Simulation summary

r²SCAN with HSE06 band edges run on F2Mg2O3Se [No. 62], H(i) center, in the growth that favours it most finished: formation energy with Fermi level in mid gap = 1.70 eV
HSE run on strontium niobium oxide (Sr6NbO8) [No. 225], (1 1 0) face, terminated by half a plane of Sr over 2 O, from the bulk band edges finished: ionization potential = 3.13 eV
r²SCAN+rVV10 with HSE06 band edges run on CF2Sc2 [No. 164], Fe(Sc) center (remark: further charges may be stable) finished: emission width at 300 K (hole capture at charge -1) = 0.48 eV
HSE run on InS4Sb [No. 10] finished: calculated layer band gap = 1.34 eV
r²SCAN run on intermetallic Ba6PdCu [No. 163], (10-10) face, terminated by Ba4Cu over Ba4Pd2 finished: work function = 2.35 eV
PBE0 run on hexagonal La2O3 [No. 164], Hf(La)-N(O) complex (remark: Hf_La–N_O(+5) may not be converged; N_O(+4) may not be converged) finished: binding energy (positive if they attract) (Hf_La(+1) + N_O(+4) → Hf_La–N_O(+5)) = 0.43 eV
r²SCAN+U run on barium manganese oxide (Ba2MnO3) [No. 15], V(O)^{0} center, site 4e at 0 0.39 0.25, O-rich finished: defect formation energy = 5.21 eV
r²SCAN+rVV10 run on CdZnTe2 [P3m1], (11-20) surface, ending in CdZnTe2 over CdZnTe2 finished: surface energy = 0.32 J/m²
r²SCAN with HSE06 band edges run on MgGeN2 [Cm], N vacancy, site 2a at 0.44 0 0.8 (remark: further charges may be stable) finished: unpaired electrons (charge +1) = 0.00, unpaired electrons (charge 0) = 1
r²SCAN run on calcium platinum antimonide (CaPtSb) [No. 62], (1 0 1) face, terminated by Ca over CaPtSb finished: surface energy = 0.75 J/m²
r²SCAN with HSE06 band edges run on delafossite CuO2Rh [No. 166], Rh(i) center finished: transition level above valence band (+2/+1) = 0.49 eV, transition level below conduction band (+2/+1) = 1.76 eV, transition level above valence band (+1/0) = 1.11 eV, transition level below conduction band (+1/0) = 1.14 eV
r²SCAN run on palladium tin phosphide (Pd5SnP) [No. 123], V(P)^{0} center, P-rich finished: defect formation energy = 2.01 eV
r²SCAN run on lanthanum nickel aluminum germanide (La2NiAl4Ge2) [No. 139] finished: energy of formation = -0.67 eV per atom
r²SCAN with HSE06 band edges run on BO3SbSr3 [No. 194], V(O) center finished: unpaired electrons (charge +2) = 0.00, unpaired electrons (charge +1) = 1, unpaired electrons (charge 0) = 0.00
r²SCAN run on alpha-quartz O2Si, Mg(Si)-Cu(i) complex (remark: the host may rearrange around Mg_Si–Cu_i(-3); Mg_Si–Cu_i(-3) may not be converged; Mg_Si–Cu_i can rearrange into a lower defect) finished: transition level above valence band (-1/-3) = 6.61 eV
HSE run on monoclinic HfO2, F(O)-Nb(Hf) complex (remark: some electrons of F_O–Nb_Hf(-3) may be the host's own) finished: binding energy (positive if they attract) (F_O(-1) + Nb_Hf(-1) + e⁻ → F_O–Nb_Hf(-3)) = 0.58 eV
r²SCAN+rVV10 run on sodium copper protactinium chloride (NaCu2PaCl8) [No. 2] finished: volume = 25.3 Å³ per atom
r²SCAN+rVV10 with HSE06 band edges run on La3S6Sb [No. 36], H(i) center, in the growth that favours it most (remark: further charges may be stable) finished: formation energy with Fermi level at valence band top (charge +1) = 0.36 eV, formation energy with Fermi level at valence band top (charge -1) = 1.81 eV
r²SCAN+rVV10 run on silver copper tin selenide (Ag2CuSnSe4) [No. 82], (1 0 1) face, terminated by Ag over Se finished: work function = 5.22 eV
r²SCAN+rVV10 run on ZnInGaTeSe3 [P1], (001) surface, ending in half a plane of Ga over Te, from the bulk band edges finished: electron affinity = 4.04 eV
r²SCAN with HSE06 band edges run on 4H-CSi [No. 186], vanadium substituting for silicon, site 2a at 0 0 0, in the growth that favours it most finished: formation energy with Fermi level at valence band top (charge +1) = 1.26 eV, formation energy with Fermi level at valence band top (charge 0) = 2.74 eV, formation energy with Fermi level at valence band top (charge -1) = 4.97 eV, formation energy with Fermi level at valence band top (charge -2) = 8.79 eV
r²SCAN run on CLaO [No. 12], (0 0 1) face, terminated by O over La, from the bulk band edges finished: ionization potential = 5.43 eV
r²SCAN with HSE06 band edges run on bismuth zinc vanadium oxide (BiZn2VO6) [No. 2], H(i) center finished: transition level above valence band (+1/0) = 3.09 eV, transition level below conduction band (+1/0) = 0.96 eV
r²SCAN with HSE06 band edges run on zinc vanadium nitride (Zn2VN3) [No. 36], Zn(V) center finished: unpaired electrons (charge +3) = 0.00, unpaired electrons (charge +2) = 1, unpaired electrons (charge +1) = 2, unpaired electrons (charge -1) = 0.00, unpaired electrons (charge -2) = 1, unpaired electrons (charge -3) = 0.00
r²SCAN run on zinc tungsten oxide (Zn2WO4) [No. 15] finished: nearest neighbours (W–O) = 1.78 Å, nearest neighbours (Zn–O) = 1.99 Å
r²SCAN+rVV10 run on CdMg2Se2Te [No. 36], (3 1 0) face, terminated by MgCdTeSe over MgSe finished: outer atoms move out from slab middle (Te) = 0.29 Å, outer atoms move out from slab middle (Se) = 0.14 Å, outer atoms move out from slab middle (Cd) = -0.61 Å, outer atoms move out from slab middle (Mg) = -0.61 Å
r²SCAN run on intermetallic Zr8Sn [No. 139], (1 0 1) face, terminated by 3 Zr over 3 Zr finished: work function = 3.43 eV
r²SCAN run on intermetallic YAgSn [No. 186], (0001) face, terminated by Y over Sn finished: work function = 3.10 eV
r²SCAN run on orthorhombic LaScO3 [Pnma], (010) surface, ending in half a plane of LaO over O, from the bulk band edges finished: ionization potential = 4.57 eV
r²SCAN+rVV10 run on As2OS2 [No. 1] finished: exfoliation energy = 19.4 meV/Å², exfoliation energy = 81 meV/atom, layer ionisation energy = 5.81 eV, layer electron affinity = 3.75 eV, layer thickness between outermost nuclei = 3.15 Å
r²SCAN with HSE06 band edges run on barium copper cadmium sulfide (Ba2Cu2Cd2S5) [No. 12], V(Cd) center, in the growth that favours it most finished: formation energy with Fermi level in mid gap = 0.63 eV
r²SCAN with HSE06 band edges run on strontium zinc arsenide (Sr2Zn2As3) [No. 12], N(As) center, site 4i at 0.11 0 0.96, in the growth that favours it most finished: formation energy with Fermi level in mid gap = 2.62 eV